transition-state theory on RPBE//r2SCAN+rVV10 run on amorphous Si3N4 functionalized with NH2 (4.3/nm²) and NH (4.3/nm²), etch step (*N)2SiF2 + HF(g) → (*N)SiF3 + *NH (HF breaking the Si-N back bond; once the site has reacted with 1 HF), at the Si that starts bonded to F at 1.59, F at 1.60, N at 1.72 and N at 1.73 Å, whose 1.72 Å bond breaks, 1.16 nm² cell (remark: r2SCAN+rVV10 missed its lab check on barriers; its edge-sharing tetrahedra may be unusually reactive; one patch of a glass that a learned potential made; one site of one small amorphous model; the surface is metastable, as it has a lower form) finished: log₁₀ of the barrier-crossing rate (s⁻¹ per free site) from the gas phase at 250 °C and 1 Torr = -6.6, log₁₀ of the barrier-crossing rate (s⁻¹ per free site) from the gas phase at 600 °C and 1 Torr = -2.9, log10 k (k in s⁻¹, reaction from the adsorbed state, 25 °C) = -9.5, log10 k (k in s⁻¹, reaction from the adsorbed state, 250 °C) = -0.1, log10 k (k in s⁻¹, reaction from the adsorbed state, 600 °C) = 5.0
transition-state theory on rev-vdW-DF2//r2SCAN+rVV10 run on fluorine-terminated germanium (111) with one Ge-F bond per top-layer atom, etch step (*Ge)GeF3 + H2O(g) → *GeH + GeF3(OH)(g) (H2O breaking the last Ge-Ge back bond; once the site has reacted with 2 F2), 1.25 nm² cell (remark: r2SCAN+rVV10 missed its lab check on barriers; a higher saddle may lie on the way; an adsorbed atom starts beneath the surface; other bonds change too) finished: log₁₀ of the barrier-crossing rate (s⁻¹ per free site) from the gas phase at 25 °C and 1 Torr = 0.5, log₁₀ of the barrier-crossing rate (s⁻¹ per free site) from the gas phase at 250 °C and 1 Torr = 1.1, log₁₀ of the barrier-crossing rate (s⁻¹ per free site) from the gas phase at 600 °C and 1 Torr = 1.5, log10 k (k in s⁻¹, reaction from the adsorbed state, 25 °C) = 2.1, log10 k (k in s⁻¹, reaction from the adsorbed state, 250 °C) = 7.1, log10 k (k in s⁻¹, reaction from the adsorbed state, 600 °C) = 9.8
transition-state theory on ωB97M-V//r2SCAN+rVV10 run on amorphous SiO2 film surface carrying 4.1 fluorine atoms per nm², ligand transfer F* + B(CH3)3 → CH3* + BF(CH3)2, which hands CH3 to a top Si atom (originally bonded to 3 O and 1 F), 1.45 nm² cell (remark: r2SCAN+rVV10 missed its lab check on barriers; one patch of a glass that a learned potential made; the surface is metastable, as it has a lower form) finished: log10 r (r in s⁻¹ per free site) from the gas phase at 1 Torr, 150 °C = -19.4, log10 r (r in s⁻¹ per free site) from the gas phase at 1 Torr, 250 °C = -15.7, log10 r (r in s⁻¹ per free site) from the gas phase at 1 Torr, 350 °C = -13.2, log10 of the surface reaction rate constant in s⁻¹ at 150 °C, from the adsorbed state = -12.8, log10 of the surface reaction rate constant in s⁻¹ at 250 °C, from the adsorbed state = -8.2, log10 of the surface reaction rate constant in s⁻¹ at 350 °C, from the adsorbed state = -5.1
transition-state theory on ωB97M-V//r2SCAN+rVV10 run on fluorinated w-ZnO(10-10) (11.9 F/nm²), ligand transfer F* + SiF3Cl → Cl* + SiF4, which hands Cl to a top Zn atom (originally bonded to 4 F and 1 O), 1.34 nm² cell (remark: r2SCAN+rVV10 missed its lab check on barriers; a higher saddle may lie on the way; other bonds change too; the saddle covers only a later part of the step; the saddle may be that of another motion; the surface is metastable, as it has a lower form) finished: log10 r (r in s⁻¹ per free site) from the gas phase at 1 Torr, 150 °C = 2.4, log10 r (r in s⁻¹ per free site) from the gas phase at 1 Torr, 250 °C = 1.7, log10 r (r in s⁻¹ per free site) from the gas phase at 1 Torr, 350 °C = 1.3, common logarithm of the elementary-step rate constant in s⁻¹ at 150 °C, referenced to an intermediate = 5.8, common logarithm of the elementary-step rate constant in s⁻¹ at 250 °C, referenced to an intermediate = 7.3, common logarithm of the elementary-step rate constant in s⁻¹ at 350 °C, referenced to an intermediate = 8.3
transition-state theory on RPBE//r2SCAN+rVV10 run on Si0.5Ge0.5(100)-(2×1) slab with every dimer atom bonded to a single Cl, etch step (*Si)SiCl3 + Cl(g) → *Si• + SiCl4(g) (Cl• breaking the last Si-Si back bond; once the site has reacted with 2 Cl2), at a site where one Si atom starts bonded to Cl at 2.05, Cl at 2.06, Cl at 2.06, Si at 2.46 Å, 1.22 nm² cell (remark: r2SCAN+rVV10 missed its lab check on barriers; includes the strain of a crowded layer; one random arrangement of the alloy; semilocal DFT tends to lower or remove radicals' barriers; without the halogen atom's spin-orbit coupling) finished: log10 r (r in s⁻¹ per free site) from the gas phase at 1 Torr, 25 °C = -1.2, log10 r (r in s⁻¹ per free site) from the gas phase at 1 Torr, 250 °C = 1.1, log10 r (r in s⁻¹ per free site) from the gas phase at 1 Torr, 600 °C = 2.4
transition-state theory on rev-vdW-DF2//r2SCAN+rVV10 run on hydroxylated α-Al2O3(0001) slab carrying 15.3 bridging OH groups per square nanometre, reaction O-ZnEt* + H2O → O-Zn(OH)* + C2H6 (co-reactant's ligand exchange; following O-H* + ZnEt2 → O-ZnEt* + C2H6; the grafted Zn is bonded to one O and two OH of the surface), 1.37 nm² cell (remark: r2SCAN+rVV10 missed its lab check on barriers; the reference surface relaxed to a lower form) finished: log10 of the barrier-crossing rate in s⁻¹ per vacant site from the gas phase at 100 °C and 1 Torr = -7.2, log10 of the barrier-crossing rate in s⁻¹ per vacant site from the gas phase at 200 °C and 1 Torr = -5.1, log10 of the barrier-crossing rate in s⁻¹ per vacant site from the gas phase at 300 °C and 1 Torr = -3.7, log10 of the barrier-crossing rate in s⁻¹ per vacant site from the gas phase at 400 °C and 1 Torr = -2.7, base-10 logarithm of the forward reaction rate constant (s⁻¹) from the adsorbed complex at 100 °C = -4.8, base-10 logarithm of the forward reaction rate constant (s⁻¹) from the adsorbed complex at 200 °C = -1.1
transition-state theory on rev-vdW-DF2//r2SCAN+rVV10 run on fluorine-terminated silicon (110) with one Si-F bond per top-layer atom, etch step (*Si)(*SiF)SiF2 + F2(g) → (*Si)SiF3 + *SiF2 (F2 breaking the Si-Si chain bond; once the site has reacted with 1 F2), 1.25 nm² cell (remark: r2SCAN+rVV10 missed its lab check on barriers; a lower path may exist; for an etchant aimed at that atom, though a free one may go elsewhere) finished: log₁₀ of the barrier-crossing rate (s⁻¹ per free site) from the gas phase at 25 °C and 1 Torr = 4.7, log₁₀ of the barrier-crossing rate (s⁻¹ per free site) from the gas phase at 250 °C and 1 Torr = 4.2, log₁₀ of the barrier-crossing rate (s⁻¹ per free site) from the gas phase at 600 °C and 1 Torr = 4.0
transition-state theory on RPBE//r2SCAN+rVV10 run on otherwise adsorbate-free InN(10-10) surface, reaction H2O(g) + H* → OH* + H2(g) (exchange with a surface group; the molecule's H atom bonds to the surface group's H atom, and the rest of the molecule stays on the surface) at a surface In atom, 1.61 nm² cell (remark: not checked against measurements) finished: log10 r (r in s⁻¹ per free site), from the gas phase at 1 Torr and 400 °C = -0.1, log10 r (r in s⁻¹ per free site), from the gas phase at 1 Torr and 550 °C = 0.6, log10 r (r in s⁻¹ per free site), from the gas phase at 1 Torr and 700 °C = 1.0, log10 of the surface reaction rate constant in s⁻¹, starting from the adsorbed state, at 400 °C = 7.5, log10 of the surface reaction rate constant in s⁻¹, starting from the adsorbed state, at 550 °C = 8.5, log10 of the surface reaction rate constant in s⁻¹, starting from the adsorbed state, at 700 °C = 9.3
transition-state theory on rev-vdW-DF2//r2SCAN+rVV10 run on H-terminated In0.5Ga0.5P(001)-(2×2), reaction SiH4(g) + H* → SiH3* + H2(g) (exchange with a surface group; the molecule's H atom bonds to the surface group's H atom, and the rest of the molecule stays on the surface) at a surface P atom, one H on each dimer, 1.28 nm² cell (remark: not checked against measurements; one random arrangement of the alloy) finished: log10 r (r in s⁻¹ per free site), from the gas phase at 1 Torr and 400 °C = -4.3, log10 r (r in s⁻¹ per free site), from the gas phase at 1 Torr and 550 °C = -2.8, log10 r (r in s⁻¹ per free site), from the gas phase at 1 Torr and 700 °C = -1.8, log10 of the surface reaction rate constant in s⁻¹, starting from the adsorbed state, at 400 °C = 2.8, log10 of the surface reaction rate constant in s⁻¹, starting from the adsorbed state, at 550 °C = 4.5
transition-state theory on RPBE//r2SCAN+rVV10 run on hydroxylated anatase TiO2(001) with 4.7×10¹⁴ cm⁻² terminal OH groups, reaction OH* + MeOH → OMe* + H2O (surface group's replacement), 1.28 nm² cell (remark: not checked against measurements) finished: log10 r (r in s⁻¹ per free site), from the gas phase at 1 Torr and 100 °C = -7.2, log10 r (r in s⁻¹ per free site), from the gas phase at 1 Torr and 200 °C = -5.3, log10 r (r in s⁻¹ per free site), from the gas phase at 1 Torr and 300 °C = -4.1, log10 r (r in s⁻¹ per free site), from the gas phase at 1 Torr and 400 °C = -3.3, log10 of the surface reaction rate constant in s⁻¹, starting from the adsorbed state, at 100 °C = 0.5, log10 of the surface reaction rate constant in s⁻¹, starting from the adsorbed state, at 200 °C = 3.1
transition-state theory on HSE06-D3(BJ)//r2SCAN+rVV10 run on AlN(10-10), with one NH2 on each top Al and one H on each top N, reaction N-AlMe(OiPr)* + N2H4 → N-Al(OiPr)(NHNH2)* + CH4 (co-reactant's ligand exchange; following N-H* + AlMe2(OiPr) → N-AlMe(OiPr)* + CH4; the grafted Al is bonded to one N and one NH2 of the surface), 0.93 nm² cell (remark: r2SCAN+rVV10 missed its lab check on barriers; a higher saddle may lie on the way; a lower path may exist) finished: log10 r (r in s⁻¹ per free site), from the gas phase at 1 Torr and 100 °C = -13.0, log10 r (r in s⁻¹ per free site), from the gas phase at 1 Torr and 200 °C = -9.8, log10 r (r in s⁻¹ per free site), from the gas phase at 1 Torr and 300 °C = -7.7, log10 r (r in s⁻¹ per free site), from the gas phase at 1 Torr and 400 °C = -6.2, log10 of the surface reaction rate constant in s⁻¹, starting from the adsorbed state, at 100 °C = -9.0, log10 of the surface reaction rate constant in s⁻¹, starting from the adsorbed state, at 200 °C = -4.4
transition-state theory on ωB97M-V//r2SCAN+rVV10 run on bare GaAs(110) surface, reaction Ga(CH3)3(g) → Ga(CH3)2* + CH3* (dissociative adsorption; Ga(CH3)2 goes to the Bi atom and CH3 to the Ga atom) at two bonded surface atoms (bare Ga and bare Bi), 1.35 nm² cell (remark: r2SCAN+rVV10 missed its lab check on barriers; a barrierless path may exist) finished: log10 r (r in s⁻¹ per free site), from the gas phase at 1 Torr and 400 °C = 2.0, log10 r (r in s⁻¹ per free site), from the gas phase at 1 Torr and 550 °C = 1.6, log10 r (r in s⁻¹ per free site), from the gas phase at 1 Torr and 700 °C = 1.4